Calculated properties

formula	case	theory	minimum Sr–O(phosphoryl) Wiberg bond order	maximum Wiberg bond index between Sr and ligand phosphoryl O	greatest Sr–Ow Wiberg index among the water ligands
aqueous [Sr(C2H7O7P2)(H2O)7]⁺	capped square antiprismatic, singlet, ligand bound by 2 phosphoryl O, protonated at alcohol O and phosphoryl O ×3; ligand, in any protonation state: 1-hydroxyethane-1,1-diphosphonate	ωB97M-V/SMD//B3LYP-D4 with no outer waters	0.05	0.06	0.05